Simulation summary

According to LDA, wurtzite AlN with B on 16.7% of the cation sites ((0001) film at -3% biaxial strain, one quasi-random Al40B8N48 cell, single domain) (remark: the same calculation in r2SCAN+rVV10 missed its lab check; linear only in small strains; functionals disagree widely) has a piezoelectric constant d33,f of a clamped film (along its normal) of 0.56 pm/V.
At the ωB97X-D3(BJ) level, gaseous NiF(acac)⁻ (doublet, anion of: (acetylacetonato)fluoronickel) shows a Ni-F distance of 1.870 Å, a Ni-O distance (center to ligand) of 2.009 Å, a smallest F-Ni-O angle of 134 degrees, a largest F-Ni-O angle of 135 degrees and a O-Ni-O angle of 91 degrees.